Calculated properties

Within r2SCAN+rVV10, P63mc MgTe(10-10) on Fm-3m Rb2SnCl6(100) is found to have a W_sep of 0.302 J/m2, a minimum atom–atom distance between film and substrate of 2.44 angstrom and an interface dipole of 1.82 eV.

Within r2SCAN+rVV10, P31c Ge3N4(10-10) on top of Ia-3 La2O3(110) is found to have a W_sep of 1.85 J/m2, a minimum atom–atom distance between film and substrate of 1.79 angstrom and an interface dipole of 2.31 eV.

P-6m2 NbN(10-10) on top of P6_3/mmc Hf3Al3C5(0001) was studied in r2SCAN+rVV10, where its W_sep equals 3.46 J/m2, its minimum atom–atom distance between film and substrate equals 1.90 angstrom and its work function of NbN minus that of Hf3Al3C5 equals 2.35 eV.

Fm-3m KI(100) on top of P4_2/mcm AgTaF6(001) was studied in r2SCAN+rVV10, where its W_sep equals 0.509 J/m2, its minimum atom–atom distance between film and substrate equals 2.63 angstrom and its interface dipole equals -0.384 eV.

P6_3/mmc Mg(10-11) on top of F-43m InP(110), fit 3 was studied in r2SCAN+rVV10 (remark: this method failed a lab check: work of separation), where its W_sep equals 1.27 J/m2.

Within r2SCAN+rVV10, Pm-3m SrTl(110) on top of P-3m1 CaZn2P2(10-11) (remark: this method failed a lab check: work of separation) is found to have a W_sep of 0.821 J/m2.

Within r2SCAN+rVV10, Fm-3m ErAs(100) on top of Fm-3m HfN(100) is found to have a W_sep of 1.31 J/m2, a minimum atom–atom distance between film and substrate of 2.80 angstrom and a work function of ErAs minus that of HfN of 1.92 eV.

P4_2/mnm RuO2(100) on top of P6_3/mmc AgCoO2(0001) was studied in r2SCAN+rVV10 (remark: this method failed a lab check: work of separation), where its W_sep equals 1.19 J/m2.

the Cr(110)/Al2O3(100) (β-gallia type) interface was studied in r2SCAN+rVV10 (remark: this method failed a lab check: a work of adhesion's change between two substrates), where its W_sep equals 0.800 J/m2, its work of adhesion (capped at twice the metal surface energy) equals 0.797 J/m2 and its equilibrium wetting angle θ_eq equals 138 °. When Cr on Al2O3 is measured, the work of adhesion is 2.02 J/m² (single crystal, (0001) face, liquid metal).

Within r2SCAN+rVV10, I4_1/amd Sn(100) on top of Cmcm ScGe(010) is found to have a W_sep of 1.64 J/m2, a minimum atom–atom distance between film and substrate of 2.97 angstrom and a work function of Sn minus that of ScGe of 1.23 eV.

Pnma HfSi(210) on top of R-3 CaPtF6(10-11) was studied in r2SCAN+rVV10 (remark: this method failed a lab check: work of separation), where its W_sep equals 2.17 J/m2.

Within r2SCAN+rVV10, R-3 Ba2BiSbO6(11-20) on top of P6_3/mmc WSe2(0001) is found to have a W_sep of 0.345 J/m2, a minimum atom–atom distance between film and substrate of 2.92 angstrom and an interface dipole of -0.0598 eV.

Sn(100) on Nb-ended Nb2AlC(0001) (211 MAX structure) was studied in r2SCAN+rVV10, where its W_sep equals 3.38 J/m2, its equilibrium wetting angle θ_eq equals 0 ° and its interfacial distance equals 2.33 angstrom.

P6_3/mmc Ti(0001) on top of 6H SiC(10-10) was studied in r2SCAN+rVV10 (remark: this method failed a lab check: work of separation), where its W_sep equals 5.22 J/m2.

Within r2SCAN+rVV10, Fm-3m ZrO2(111) on R-3m NaYS2(0001) is found to have a W_sep of 0.299 J/m2, a minimum atom–atom distance between film and substrate of 2.46 angstrom and an interface dipole of 0.356 eV.

Within r2SCAN+rVV10, Cmcm Ta3N5(110) on top of P6_3/mmc MoSe2(0001) is found to have a W_sep of 0.519 J/m2, a minimum atom–atom distance between film and substrate of 2.88 angstrom and an interface dipole of 0.528 eV.

In(101) on NbN(001) (rock salt structure) was studied in r2SCAN+rVV10, where its W_sep equals 1.18 J/m2, its work of adhesion (capped at twice the metal surface energy) equals 1.03 J/m2, its equilibrium wetting angle θ_eq equals 0 ° and its interfacial distance equals 2.70 angstrom.

Within r2SCAN+rVV10, C2/m Ni3Sn4(20-1) on top of R-3m Bi2Se3(0001) (remark: this method failed a lab check: work of separation) is found to have a W_sep of 0.664 J/m2.

F-43m DyNiSb(100) on top of Pm-3m BaSnO3(100) was studied in r2SCAN+rVV10, where its W_sep equals 1.93 J/m2, its minimum atom–atom distance between film and substrate equals 1.89 angstrom and its interface dipole equals 0.509 eV.

Within r2SCAN+rVV10, the Ta(110)/β-YF3-type YF3(111) interface (remark: this method failed a lab check: a work of adhesion's change between two substrates) is found to have a W_sep of 0.990 J/m2, a work of adhesion (capped at twice the metal surface energy) of 0.993 J/m2 and an equilibrium wetting angle θ_eq of 131 °.

F-43m TiCoSb(100) on top of C2/m Ga2O3(100) was studied in r2SCAN+rVV10, where its W_sep equals 0.987 J/m2, its minimum atom–atom distance between film and substrate equals 1.94 angstrom and its interface dipole equals -0.552 eV.

Within r2SCAN+rVV10, Fm-3m Rh2P(111) on top of Fm-3m Cu(111), fit 2 is found to have a W_sep of 2.70 J/m2, a minimum atom–atom distance between film and substrate of 2.41 angstrom and a work function of Rh2P minus that of Cu of -0.243 eV.

I4/mmm Ba2ZnN2(001) on top of Pnma SrHfO3(010) was studied in r2SCAN+rVV10, where its W_sep equals 2.90 J/m2, its minimum atom–atom distance between film and substrate equals 2.18 angstrom and its interface dipole equals -2.88 eV.

I4/mmm Na2HgO2(110) on top of Pm-3m BaSnO3(110) was studied in r2SCAN+rVV10, where its W_sep equals 1.09 J/m2, its minimum atom–atom distance between film and substrate equals 2.10 angstrom and its interface dipole equals -1.37 eV.